Computed values

reaction MoO2Cl2* + Si* → MoO2Cl* + SiCl* on Si-terminated hexagonal MoSi2(10-11) by rev-vdW-DF2 => molybdenum-chlorine distance in the activated complex (bond being broken) 2.63 Å, Cl-Si bond length in the transition state (forming bond) 2.50 Å, ν‡ (magnitude of the imaginary frequency, fixed slab) 67 cm-1, net adsorbate charge at the transition state from Bader analysis -2.02 e, ZPVE correction to the forward barrier height -0.02 eV
decomposition of surface-bound MoCl5 to surface-bound MoCl4 and Cl on Mo(110) with 10.7 coadsorbed H atoms per nm², slab area 1.12 × 10⁻¹⁴ cm² per cell by rev-vdW-DF2 (remark: the saddle has no imaginary mode on a rigid slab; the layer rearranges into a higher form than its reference, and a lower one may exist) => molybdenum-chlorine distance in the activated complex (bond being broken) 3.17 Å, net adsorbate charge at the transition state from Bader analysis -1.67 e, ZPVE correction to the forward barrier height 0.00 eV
surface reaction MoO(NH2)Cl3(ads) → MoO(NH2)Cl2(ads) + Cl(ads) on the Mo/N-terminated (001) plane of β-Mo2N by rev-vdW-DF2 => molybdenum-chlorine distance in the activated complex (bond being broken) 3.17 Å, ν‡ (magnitude of the imaginary frequency, fixed slab) 81 cm-1, net adsorbate charge at the transition state from Bader analysis -1.46 e, ZPVE correction to the forward barrier height -0.01 eV